Computed values

compound  symmetry  case  functional  result
ordered PbS0.6Se0.4  R-3m, No. 166  uniaxial [0001] strain of -4.5%  BEEF-vdW  volume per atom 29 Å3/atom
SrMg5P4  P-3m1, No. 164  -  r²SCAN  electron effective mass 0.47 m₀